DFT results

| crystal | space group | case | theory | remark | result |
|---|---|---|---|---|---|
| BSbO4 | I-4, No. 82 | (100) face, 4.8 Å film | DFT-r2SCAN | - | specific surface energy 1.16 J/m2 |
| InBN2 | Cm | - | DFT (LDA) | - | formation energy -0.44 eV/atom |
| CoNi | R-3m | (10-10) surface, 4.2 Å film | AM05 | - | magnetic moment 1.23 μB/atom |
| Fe3Sn | Fm-3m, No. 225 | (110) face, 4.2 Å film | DFT-PBEsol | - | vacuum work function 4.65 eV |
| In4AlP3Sb2 | R3m, No. 160 | (010) face, 4.3 Å film | r2SCAN+D4 | - | CBM depth below vacuum 3.56 eV |
| Mo3Sn | - | (0001) film, about 9 Å thick, with Si for the outermost Sn | DFT (LDA) | - | vacuum work function 4.99 eV |
| RbAuI3 | C2/m, No. 12 | - | DFT-r2SCAN | - | min. internuclear distance 2.595 Å |
| MgCaO2 | R-3m, No. 166 | - | DFT-PBEsol | - | volume 11.4 Å³/atom |
| YSn3 | Pm-3m, No. 221 | (111) face, 8.0 Å film | DFT-PBE | doubtful: it includes the strain energy of another functional's geometry | specific surface energy 0.31 J/m2 |
| double perovskite cesium sodium indium chloride | - | (110) face, 11.1 Å film | HSE06@PBE | - | ionization potential (IP) 7.84 eV |
| Sb2STe2 | R3m, No. 160 | 2D sheet, 1 layer | DFT-HSE06 | doubtful | CBM depth below vacuum 3.86 eV |
| gallium antimonide | P3m1, No. 156 | neutral Ga antisite on the Sb site (Ga_Sb), 36-atom cell, Ga-rich | PET-OMat-S (machine-learned potential) | - | formation energy E_f 0.63 eV |
| Pb2SnTiO6 | P4mm | Ta substituting for Sn, 1 in 4 | PET-OMat-S+D3(BJ) (machine-learned potential) | - | substitution energy -4.21 eV |
| In4Sb4SeSTe10 | P1, No. 1 | - | PBE+D3(BJ) | - | average distance from S to its 3 nearest neighbors 2.723 Å |
| TiNbN2 | I4_1/amd, No. 141 | Ta replacing Nb (Ta_Nb), 25% Ta | DFT-PBEsol | - | near-Fermi-level density of states (DOS, window half-width ≈ 0.4 eV) 0.452 states/eV per atom |
| B20-type manganese monogermanide | - | (001) face, 9.4 Å film | DFT-PBE | - | near-Fermi-level density of states (DOS, window half-width ≈ 0.2 eV) 0.682 states/eV per atom; spin polarization ratio near the Fermi energy -0.09 %; maximum site-projected spin moment 3.145 μ_B |